{"formula": "HgTaO3", "sg": "#12", "xc": "a calculation of effective masses (r2SCAN on HSE06's structure, without spin-orbit coupling)", "average effective mass of holes with the r²SCAN functional [m_0]": 0.86, "electron density-of-states effective mass [m_0]": 1.97, "electron effective mass in the lightest direction [m_0]": 0.21, "largest principal value of the conduction-band effective mass tensor [m_0]": 6.34, "vertical energy gap from the conduction band edge to the next band up [eV]": 1.48, "DOS effective mass md* for holes [m_0]": 1.58}
{"formula": "NaPb2", "sg": "#191", "xc": "DFT-r2SCAN", "mass density [g/cc]": 8.10, "decomposition energy ΔEd (compound minus competing phases) [meV/atom]": 29, "E_coh [eV per atom]": 2.41, "D(EF) [per eV per atom]": 0.42}
{"formula": "Tl2Po2O5", "sg": "I-4m2", "xc": "r2SCAN+rVV10", "heat of formation [eV per atom]": -0.9}
{"formula": "LaBiTa2O8", "sg": "#5", "xc": "r2SCAN+rVV10", "cell volume per atom [Å³/atom]": 13}
{"formula": "ScPdIn", "sg": "P-62m", "xc": "DFT-r2SCAN", "cell volume per atom [Å³/atom]": 19}
{"formula": "Ba2CdWO6", "sg": "#164", "xc": "DFT-HSE06", "calculated band gap [eV]": 4.3}
{"formula": "Ba2FeNbO6", "sg": "#123", "xc": "DFT-HSE06", "calculated min. direct gap [eV]": 3.19}
{"formula": "Sn3OS2", "sg": "Cmcm", "xc": "DFT-HSE06", "calculated band gap [eV]": 0.9}